MoO2(acac)2 adsorbed on Mo(321) precovered with 5.4 CO per nm², 1.67 nm² cell, acac: acetylacetonate
functional: rev-vdW-DF2
remark: this method missed its lab check on clean surfaces
binding energy to the surface (negative if bound): -4.95 eV

N2H4 adsorbed on Rh(111) precovered with 1.3 (Cp) per nm², 1.57 nm² cell
functional: optB88-vdW//rev-vdW-DF2
remark: the same calculation in rev-vdW-DF2 missed its lab check on clean surfaces
binding energy to the surface (negative if bound): -1.26 eV

O2 adsorbate on Ru(0001) with a preadsorbed Me-amd density of 3.1 nm⁻², 1.59 nm² cell, Me-amd: N,N'-dimethylacetamidinate
functional: RPBE//rev-vdW-DF2
remark: the same calculation in rev-vdW-DF2 missed its lab check on clean surfaces
binding energy to the surface (negative if bound): -1.51 eV